According to r2SCAN, AuZn5 in Cmmm, #65 has an electronic DOS in a window of about ±0.2 eV centered on the Fermi energy of 0.252 states/eV per atom. According to LDA (VWN), Ge2MnSe4 in C2/m, #12 (spin-parallel state) has a calculated band-gap energy of 0.0 eV. At the optPBE-vdW level, HfTe in P4/nmm, #129 (biaxial ε∥ = +1.2%, (001) plane) shows a volume per atom of 26 Å3/atom. According to optB88-vdW, Sc2InTe in R3m, #160 has a volume per atom of 26 Å3/atom. At the r2SCAN level, CaZrSeO6 in P312, #149 (in the unit cell of CaZrTeO6) shows a B0 of 81 GPa. At the MS-PBEl level, La3Cr2N6 in I4/mmm, #139 ((100)-layered antiferromagnetic order) shows a total magnetic moment per atom of 0.0 μB per atom. According to HSE06, ordered Cd0.6Hg0.4S in Imm2, #44 (biaxial ε∥ = -0.75%, (001) plane) has a longest S–X distance (X = first-shell neighbor) of 2.563 angstrom and a strain perpendicular to the (001) plane of 1.074 %. At the r2SCAN level, HfTiSi4 in F222 (+2.4% biaxial strain in the (001) plane, other dimensions held) shows an avg. NN distance rNN of 2.600 angstrom, a min. Si–1NN distance of 2.578 angstrom and a longest Si–X distance (X = first-shell neighbor) of 3.338 angstrom. At the r2SCAN level, BaMgCu in P4/nmm, #129 (biaxial ε∥ = +1%, (001) plane) (remark: doubtful) shows a strain energy per atom of 0.749 meV atom⁻¹. According to PBEsol, ordered RbMg0.5Cd0.5F3 in Fm-3m, #225 (biaxial ε∥ = -2%, (001) plane) (remark: doubtful: two programs disagree under PBEsol) has a mh* (harmonic average over directions) of 5.469 m0. According to HSE06+D3, ZrSe3 (zirconium triselenide) in P21/m, #11 has a calculated direct band gap of 1.378 eV. According to r²SCAN+D3(BJ), RbOsOBr4 in C2/m has a formation enthalpy of -1.1 eV/atom. According to MACE-MPA-0 (machine-learned potential), AgCu in P21/m, #11 (uniaxial strain ∥ [001]: -1.5%) has a volume per atom of 15 Å3/atom. At the PBEsol+DMFT level, B20 CrGe in P213 (-0.75% uniaxial strain along [111]) shows a largest screened d-shell local moment in the paramagnetic phase of 0.898 μ_B, a max. instantaneous d moment of 2.190 μ_B and a quasiparticle mass renormalisation of 1.950. At the r2SCAN level, ScGe2 (scandium digermanide) in Cmcm, #63 (biaxial ε∥ = -2.4%, (001) plane) shows a lattice parameter a of 3.768 angstrom, a b-axis length of 14.72 angstrom, a unit-cell edge length c of 3.841 angstrom, a crystallographic density Dx of 5.931 g/cm³, an avg. NN distance rNN of 2.670 angstrom and a min. Sc–1NN distance of 2.772 angstrom. At the HSE06 level, MgCdCoAs2O8 in P1, #1 (biaxial ε∥ = +0.8%, (001) plane) shows a highest spin moment of any atom of 2.734 μ_B. According to OFR2, CoCu7 in P-6m2 (on the lattice of Cu7Ag) has a total magnetic moment per atom of 0.2 μB per atom. At the HSE12 level, ordered Cs0.5K0.5ZnSb0.75P0.25 in Cm, #8 shows a calculated direct band gap of 1.026 eV. At the PBEsol level, ZrTaRu2 in P4/mmm, #123 (uniaxial strain ∥ [100]: -1.2%) shows an electronic DOS in a window of about ±0.2 eV centered on the Fermi energy of 0.812 states/eV per atom, an average electron speed at the Fermi level of 3.500 10⁵ m/s, a strain energy per atom of 1.991 meV atom⁻¹ and a uniaxial stress σ (positive in tension) of -3.273 GPa. At the SG4 level, C6H14N4O6 in P21/c, #14 (biaxial ε∥ = +1.5%, (100) plane) (remark: doubtful) shows a mh* (harmonic average over directions) of 6.315 m0. According to r2SCAN, MgBi2O6 in P-421m has a C44 of 51.90 GPa and a Poisson's ratio (Hill) of 0.309. According to RPA@r²SCAN, AgCdF3 in Pm-3m, #221 has a formation enthalpy of -1.7 eV/atom. At the HSE06@PBE level, ZnAl2SiN4 in Pm shows a calculated band-gap energy of 4.0 eV. According to PBEsol, NbTi3P2 in I4mm, #107 has a B0 of 180 GPa. According to HSE06, ScInO3 in Pmn21, #31 has a crystallographic density Dx of 6.235 g/cm³, an avg. NN distance rNN of 2.142 angstrom, a lattice parameter a of 3.062 angstrom, a b-axis length of 6.106 angstrom, a unit-cell edge length c of 11.84 angstrom and a d_avg (In site to first-shell neighbours) of 2.303 angstrom. According to HSE06, Co6Li2CdSi3 in Cmmm, #65 (remark: doubtful: a missing or small moment may come from starting with too little spin, or none) has an electronic DOS in a window of about ±0.4 eV centered on the Fermi energy of 0.235 states/eV per atom. At the LDA level, Zr6CrAs2 in P-62m, #189 (remark: doubtful: it includes the strain energy of another functional's geometry) shows a formation enthalpy of -0.6 eV/atom. At the GW (G0W0 from r²SCAN) level, ordered AlP0.75As0.25 in R3m, #160 shows a calculated direct band gap of 3.129 eV. At the r2SCAN level, ordered ScSn0.75Ge0.25 in Pmm2, #25 (uniaxial strain ∥ [001]: -2%) shows a volume per atom of 22 Å3/atom. According to HSE06, ordered Cd0.25Hg0.5Zn0.25Te in I-4, #82 (biaxial ε∥ = -0.8%, (001) plane) has a lattice parameter a of 6.401 angstrom, a unit-cell edge length c of 13.05 angstrom, a crystallographic density Dx of 6.765 g/cm³, an avg. NN distance rNN of 2.730 angstrom, a min. Cd–1NN distance of 2.829 angstrom and a longest Cd–X distance (X = first-shell neighbor) of 2.829 angstrom. At the Stillinger-Weber (force field) level, ordered ZnS0.5Se0.25Te0.25 in Pm, #6 (biaxial ε∥ = -0.8%, (001) plane) shows a volume per atom of 23 Å3/atom. According to MACE-MPA-0 (machine-learned potential), TaOF2 in P4/mmm has a volume per atom of 17 Å3/atom.